Task: estimate the GGA-PBEsol result for W2GaC [P63/mmc] (at 4.5 GPa).
Answer: N(E) within ~0.2 eV of E_F 0.518 states/eV per atom